Simulation summary

Sc3GeN2(20-21) (P63/mmc, hexagonal); r2SCAN; surface energy: 1.53 J/m²
Ga3Ru(NO2)4(NO3)16(100) (C2, monoclinic); r2SCAN+rVV10 (remark: may be polar); surface energy: 0.27 J/m²
SrAg2GeSe4(213) (I-4, tetragonal); r2SCAN (remark: perhaps lowered by a distortion); surface energy: 0.30 J/m²
Cd5TeSe4(210) (I-4, tetragonal); r2SCAN+rVV10; surface energy: 0.45 J/m²
ScFe4Al8(101) (I4/mmm, tetragonal); r2SCAN; surface energy: 1.91 J/m²
AgMgInSe3 (C2221), (101) surface; r2SCAN+rVV10; surface energy: 0.52 J/m²
Sc2PdCu(102) (P4/mmm, tetragonal); r2SCAN; surface energy: 1.34 J/m²
SrCu2GeS4(001) (I-42m, tetragonal); r2SCAN (remark: may be polar); surface energy: 0.90 J/m²